Simulation summary

non-crystalline SiO$_{2}$ with 4.1 surface OH per nm², reaction O-H* + O-GeH3* → (O)2GeH2* + H2 (later ligand exchange; following O-H* + Ge2H6 → O-GeH3* + GeH4; the grafted Ge is bonded to one O of the surface; GeH3 = germyl), 1.45 nm² simulation cell by r2SCAN+rVV10 (remark: this method missed its lab check on barriers; may be largely strain; one patch of a glass that a learned potential made) -> activation barrier 2.00 eV, reverse barrier from the adsorbed products 1.55 eV